Computed values

Within HSE06, Mo substituting for Ta in tantalum monophosphide [I4₁md] (site fraction 1/18) (remark: doubtful: it includes the strain energy of another functional's geometry) is found to have a ΔE_sub of 1.0 eV.